First-principles data

CsTiCl3 (P63/mmc) by r²SCAN -> net magnetic moment μ 0.00 μB/atom
Li4MnO3 (R-3m) by r²SCAN -> net magnetic moment μ 0.00 μB/atom
MoKrI3 (No. 51) by r2SCAN+rVV10 -> net magnetic moment μ 0.00 μB/atom
Rh8Pd5Te5 (I4/m) by r²SCAN -> net magnetic moment μ 0.00 μB/atom
VOBr2 (No. 40) by r2SCAN+U+rVV10 (remark: the magnetic order is undecided) -> net magnetic moment μ 0.25 μB/atom
CsAgCl2 (Cmce) by r²SCAN -> net magnetic moment μ 0.00 μB/atom
Mn4As3O (No. 6) by r²SCAN -> net magnetic moment μ 0.00 μB/atom
Sr2CdBr6 (No. 166) by r²SCAN -> net magnetic moment μ 0.00 μB/atom
CsCaBi (No. 129) by r²SCAN -> net magnetic moment μ 0.00 μB/atom
Tl4GeS4 (No. 9) by r2SCAN+rVV10 -> net magnetic moment μ 0.00 μB/atom
perovskite RbMnF3 by r²SCAN -> net magnetic moment μ 0.00 μB/atom
CsTlSrTe3 (No. 63) by GGA-PBE -> net magnetic moment μ 0.00 μB/atom
AcRh (No. 225) by r²SCAN -> net magnetic moment μ 0.00 μB/atom
Cs2NaNiF6 (No. 12) by r2SCAN+U (remark: the magnetic order is undecided) -> net magnetic moment μ 0.20 μB/atom
UMn2BiN (P21/m) by r2SCAN+rVV10 (remark: the magnetic order is undecided) -> net magnetic moment μ 0.00 μB/atom
Rb4V2O7 (No. 12) by r²SCAN -> net magnetic moment μ 0.00 μB/atom
ClO2F3 (Pnma) by r²SCAN -> net magnetic moment μ 0.00 μB/atom
NaMnAlAs2 (P-4m2) by r²SCAN -> net magnetic moment μ 0.00 μB/atom
Li2Ag2SiSe4 (No. 68) by r²SCAN -> net magnetic moment μ 0.00 μB/atom
BeCO3·H2O (No. 9) by HSE06 -> net magnetic moment μ 0.00 μB/atom
SCl4 (No. 217) by r2SCAN+D4 -> net magnetic moment μ 0.00 μB/atom
MnRuH3 (No. 167) by r²SCAN -> net magnetic moment μ 0.00 μB/atom
KFeO(SeO3) (No. 1) by GGA-PBE -> net magnetic moment μ 0.00 μB/atom
Cs4CdP2 (No. 166) by r²SCAN -> net magnetic moment μ 0.00 μB/atom
PdGeF8 (No. 44) by HSE06 -> net magnetic moment μ 0.00 μB/atom
BeTiN2 (P3m1) by r2SCANh -> net magnetic moment μ 0.00 μB/atom
GaMoO(PO4)2 (No. 103) by r2SCAN+U (remark: the magnetic order is undecided) -> net magnetic moment μ 0.00 μB/atom
Na4Ta5W4H12 (I4/mmm) by r²SCAN -> net magnetic moment μ 0.00 μB/atom
NaHSe (No. 11) by r²SCAN -> net magnetic moment μ 0.00 μB/atom
HfO2 (No. 137) by GGA-PBE -> net magnetic moment μ 0.00 μB/atom
Ra2SbI (No. 166) by r2SCAN+rVV10 -> net magnetic moment μ 0.00 μB/atom
TlCr2Te4 (No. 227) by r²SCAN -> net magnetic moment μ 0.89 μB/atom